First-principles data

Co6B in Cmcm, no. 63 was studied in r2SCAN, where its heat of formation equals -0.1 eV per atom.

IrSbTe4 in P-1, no. 2 was studied in r²SCAN+rVV10, where its heat of formation equals -0.2 eV per atom.

Within r2SCAN, Pt3C in P-3 is found to have a heat of formation of 0.1 eV per atom.

Within r2SCAN, FeAlGe2 in P42/mnm, no. 136 is found to have a heat of formation of 0.2 eV per atom.

Y2CoTi2N5 in Cm, no. 8 was studied in r2SCAN, where its heat of formation equals -1.5 eV per atom.

Within r2SCAN, TlRuO4 in Imma, no. 74 is found to have a heat of formation of -0.8 eV per atom.

KNa2BiO4 in P2/c, no. 13 was studied in r²SCAN+rVV10, where its heat of formation equals -1.5 eV per atom.

Co3Al in P4/mmm was studied in r2SCAN, where its heat of formation equals -0.3 eV per atom.

WGa9 in Pbam, no. 55 was studied in r2SCAN, where its heat of formation equals 0.0 eV per atom.

Within r²SCAN+rVV10, Mg2WSe5 in P1, no. 1 is found to have a heat of formation of -0.9 eV per atom.

Y2MoFe3 in R-3m, no. 166 was studied in r2SCAN, where its heat of formation equals 0.1 eV per atom.

Mn3Si in I4/mmm, no. 139 was studied in r²SCAN+rVV10, where its heat of formation equals -0.3 eV per atom. Experimentally, Mn3Si (Fm-3m) has a formation enthalpy of -137 kJ/mol (298 K).

Pa2SiC2 in I4/mmm, no. 139 was studied in PBEsol, where its heat of formation equals -0.5 eV per atom.

Within r2SCAN, Pt2Au2ZrO5 in R3m, no. 160 is found to have a heat of formation of -1.1 eV per atom.

Within r2SCAN, CaFe4C3 in P4/mmm, no. 123 is found to have a heat of formation of 0.2 eV per atom.

Within r2SCAN, NaAgCuAuS2 in I-4m2, no. 119 is found to have a heat of formation of -0.5 eV per atom.

Na2AuInAs2 in P21/m was studied in r²SCAN+rVV10, where its heat of formation equals -0.4 eV per atom.

FeMoO4 in P2/c, no. 13 was studied in r²SCAN+U, where its heat of formation equals -1.9 eV per atom. Experimentally, FeMoO4 (phase not stated) has a formation enthalpy of -1075 kJ/mol (298 K).

Hf6N5 in P63/mcm, no. 193 was studied in r2SCAN, where its heat of formation equals -1.5 eV per atom.

Within r2SCAN, CaTiC in Cmcm is found to have a heat of formation of -0.6 eV per atom.

Nb2Cu2Si2Sb in Pmmn (no spin) was studied in r²SCAN+rVV10, where its heat of formation equals -0.3 eV per atom.

Nb5O7 in Cmmm, no. 65 was studied in r2SCAN, where its heat of formation equals -2.5 eV per atom.

Within r2SCAN, Au5Ge3F in P-62m, no. 189 is found to have a heat of formation of -0.1 eV per atom.

Within r²SCAN+U+rVV10, CoThCl6 in P21/c is found to have a heat of formation of -1.9 eV per atom.